Calculated properties

crystal & system & method & remark & result \\
\hline
insertion channel of the gas-phase SiH2 + MoO2Cl2 reaction leading to MoO2(SiH2Cl)Cl & - & ωB97X-D3(BJ) & a species has a lower, rearranged form & partial charge on the product's molybdenum atom (Hirshfeld scheme) 0.78 e; partial charge on the product's silicon atom (Hirshfeld scheme) 0.21 e \\
gas-phase oxidative addition Mo(CH2CHCH2)Cp(CO) + SiH2Cl2 → MoH(CH2CHCH2)(SiHCl2)Cp(CO) & - & ωB97X-D3(BJ) & - & partial charge on the product's molybdenum atom (Hirshfeld scheme) 0.35 e \\
gas-phase oxidative addition MoCp(CO)(NO) + HCl → MoHCpCl(CO)(NO) & - & ωB97X-D3(BJ) & - & partial charge on the product's molybdenum atom (Hirshfeld scheme) 0.44 e \\
gas-phase reaction Mo(CO)5 + cyclo[NHSiH2NHSiH2] → MoH(cyclo[NSiH2NHSiH2])(CO)5 & second reactant: a molecular model of a silazane ring of two Si; surface modeled: silicon nitride & ωB97X-D3(BJ) & - & partial charge on the product's molybdenum atom (Hirshfeld scheme) 0.32 e \\
addition MoO2Cl2(g) + H2O(g) → MoO(OH)2Cl2(g) & - & ωB97X-D3(BJ) & - & partial charge on the product's molybdenum atom (Hirshfeld scheme) 0.92 e \\
the gas-phase addition MoO2Cl2 + H2 → MoH(O)(OH)Cl2 & - & ωB97X-D3(BJ) & - & partial charge on the product's molybdenum atom (Hirshfeld scheme) 0.82 e \\
gas-phase reaction MoOF4 + Si(OH)(OSiH3)3 → Mo(OSi(OSiH3)3)(OH)F4 & second reactant: a molecular model of a lone silanol; surface modeled: silica & ωB97X-D3(BJ) & - & partial charge on the product's molybdenum atom (Hirshfeld scheme) 1.10 e \\
the gas-phase addition MoOF4 + HI → Mo(OH)F4I & - & ωB97X-D3(BJ) & - & partial charge on the product's molybdenum atom (Hirshfeld scheme) 1.00 e \\
addition MoOF4(g) + SiH4(g) → MoH(SiH3O)F4(g) & - & ωB97X-D3(BJ) & - & partial charge on the product's molybdenum atom (Hirshfeld scheme) 1.02 e; partial charge on the product's silicon atom (Hirshfeld scheme) 0.39 e \\
gas-phase oxidative addition MoCp(CO)(NO) + HI → MoHCpI(CO)(NO) & - & ωB97X-D3(BJ) & - & partial charge on the product's molybdenum atom (Hirshfeld scheme) 0.39 e \\
addition MoO2Br2(g) + BH3(g) → MoH(O)(BH2O)Br2(g) & - & ωB97X-D3(BJ) & - & partial charge on the product's molybdenum atom (Hirshfeld scheme) 0.79 e; partial charge on the product's boron atom (Hirshfeld scheme) 0.23 e \\
gas-phase reaction MoOCl4 + cyclo[OSiH2OSiH2] → MoO(OSiH2OSiH2Cl)Cl3 & second reactant: a molecular model of a siloxane ring of two Si; surface modeled: silica & ωB97X-D3(BJ) & the new group bends back onto the metal, which a surface may not allow & partial charge on the product's molybdenum atom (Hirshfeld scheme) 0.86 e; q_Hirshfeld(Si) at the reaction site in the product 0.43 e \\
gas-phase reaction MoCl5 + cyclo[OSiH2OSiH2] → Mo(OSiH2OSiH2Cl)Cl4 & second reactant: a molecular model of a siloxane ring of two Si; surface modeled: silica & ωB97X-D3(BJ) & - & partial charge on the product's molybdenum atom (Hirshfeld scheme) 0.75 e; q_Hirshfeld(Si) at the reaction site in the product 0.42 e \\
addition MoO2I2(g) + HCl(g) → MoO(OH)ClI2(g) & - & ωB97X-D3(BJ) & - & partial charge on the product's molybdenum atom (Hirshfeld scheme) 0.76 e \\
addition MoO2Br2(g) + NH3(g) → Mo(NH2O)(OH)Br2(g) & - & ωB97X-D3(BJ) & - & partial charge on the product's molybdenum atom (Hirshfeld scheme) 0.64 e; partial charge on the product's nitrogen atom (Hirshfeld scheme) -0.10 e \\
gas-phase reaction Mo(MeCp)(CO)(NO) + cyclo[NHSiH2NHSiH2] → MoH(cyclo[NSiH2NHSiH2])(MeCp)(CO)(NO) & second reactant: a molecular model of a silazane ring of two Si; surface modeled: silicon nitride & ωB97X-D3(BJ) & - & partial charge on the product's molybdenum atom (Hirshfeld scheme) 0.50 e \\